Computed values

D019 Mg$_3$Al was studied in DFT (LDA) (remark: doubtful), where its density of states within about 0.4 eV of the Fermi level equals 0.438 states/eV per atom and its energy of mixing from Mg and Al in the P63/mmc structure equals -0.428 meV/atom.
An antimony-on-titanium substitution ($\mathrm{Sb_{Ti}}$) in TiMoS$_2$Se$_2$ in P$\bar{6}$m2 (1 in 4) was studied in GFN1-xTB (tight binding) (remark: doubtful: it relaxed to a cell whose proportions differ from the given one's by over 8%), where its density of states within about 0.4 eV of the Fermi level equals 0.414 states/eV per atom.
Within DFT (PBEsol), Ta$_6$SnPb in Pm$\bar{3}$ (remark: doubtful) is found to have a density of states within about 0.4 eV of the Fermi level of 0.891 states/eV per atom.
TaNb$_2$CN$_2$ in P3m1 was studied in RPBE, where its density of states within about 0.4 eV of the Fermi level equals 0.393 states/eV per atom.
Within AM05, a phosphorus-on-germanium substitution ($\mathrm{P_{Ge}}$) (next to 1 Ge and 3 Sn) in SnSi$_2$Ge$_3$ in P3m1 (1 in 12) (remark: doubtful) is found to have a density of states within about 0.4 eV of the Fermi level of 0.170 states/eV per atom.
Within TPSS, NaBi in P4/mmm (remark: doubtful) is found to have a density of states within about 0.4 eV of the Fermi level of 0.383 states/eV per atom.
A neutral vacancy on the carbon sublattice ($\mathrm{V_{C}}$) in cubic dititanium carbide (24-atom cell) was studied in DFT (LDA), where its density of states within about 0.4 eV of the Fermi level equals 0.728 states/eV per atom.
Within DFT (PBE), SnGe7 in Amm2 is found to have a density of states within about 0.4 eV of the Fermi level of 0.079 states/eV per atom.
Within PBE+D3, InGaNSb in R3m is found to have a density of states within about 0.4 eV of the Fermi level of 0.231 states/eV per atom.
Within optB86b-vdW, aluminium (Al) (remark: doubtful: the k-mesh, or the interpolation on it, may be too coarse) is found to have a density of states within about 0.4 eV of the Fermi level of 0.417 states/eV per atom.
Within DFT (LDA), a neutral vacancy on the molybdenum sublattice ($\mathrm{V_{Mo}}$) (site 1 of 2) in molybdenum mononitride (MoN) in P6$_3$/mmc (under -0.8% of biaxial strain in the (0001) plane, 32-atom cell) is found to have a density of states within about 0.4 eV of the Fermi level of 0.372 states/eV per atom.
An arsenic-on-sulfur substitution ($\mathrm{As_{S}}$) in TaMoSSe$_3$ in P3m1 (1 in 4) was studied in PBE+D3(BJ), where its density of states within about 0.4 eV of the Fermi level equals 0.392 states/eV per atom.